Calculated properties

dinickel silicide (Pnma, no. 62), Ar trapped at a vacancy of Si, Ar coordination: 10 Ni + 2 Si
functional: r2SCAN
remark: not checked against measurements; the whole cell distorts with the interstitial, so it may depend much on the cell's size; the small cell strains the interstitial, raising its energy
binding energy of interstitial argon to the vacancy excluding ZPE (positive for attraction): 4.93 eV
interstitial Ar–vacancy binding energy including zero-point energy (positive = attractive): 4.94 eV

TiAlN2 (I41/amd), Ar trapped at a vacancy of Ti, Ar next to 6 N and 7 Ti and 5 Al, one Al atom moved from its own site to a site of Ti
functional: r²SCAN+rVV10 on rescaled r²SCAN geometries
remark: not checked against measurements; the small cell strains the interstitial, raising its energy; the lone vacancy reconstructs, with one Al atom moved from its own site to a site of Ti
binding energy of interstitial argon to the vacancy excluding ZPE (positive for attraction): 5.57 eV
trapping energy of interstitial argon at the vacancy (positive if trapping is favourable, including r2SCAN zero-point energy): 5.57 eV

ditantalum nitride (P3̄1m, no. 162), Ar trapped at a vacancy of N, Ar at V_N, lowest-energy of the inequivalent N sites, CN = 4 Ta + 2 N, off-lattice displacement of host Ta
functional: RPBE on rescaled r²SCAN geometries
remark: not checked against measurements; the lowest interstitial has a host atom off its site, which may take a high barrier to reach; in the undisturbed crystal it would dissolve less, bind to vacancies more strongly and perhaps move faster
binding energy of interstitial argon to the vacancy excluding ZPE (positive for attraction): 1.15 eV
trapping energy of interstitial argon at the vacancy (positive if trapping is favourable, including r2SCAN zero-point energy): 1.15 eV